Compound; Symmetry; System; Theory; Q_Bader(Fe), q = 0 [e]; Q_Bader(Fe), q = -1 [e]
ordered In0.25Al0.75As; P-43m, no. 215; Fe on the Al site, alloy with an ordered atomic arrangement; r2SCAN; 0.88; 0.76